First-principles data

Cd2MgS3 in Imm2, orthorhombic, antisite Cd on the S sublattice (CdS), Wyckoff position 2b at (0, 0.5, 0.27) by DD-RSH-CAM → (+4/+3) transition level above the valence band 0.79 eV, (+4/+3) transition level below the conduction band 2.72 eV, (+3/+2) triple donor level above the valence band 0.84 eV, (+3/+2) triple donor level below the conduction band 2.67 eV
O5V2 in Pnma, orthorhombic, vacancy on the vanadium sublattice (v_V), 4c (0.37, 0.25, 0.02) by r2SCAN+rVV10 with HSE06 band edges (remark: further charges may be stable) → (−1/−2) double acceptor level above the valence band 2.54 eV, (−1/−2) double acceptor level below the conduction band 1.02 eV, (−2/−3) triple acceptor level above the valence band 3.38 eV, (−2/−3) triple acceptor level below the conduction band 0.18 eV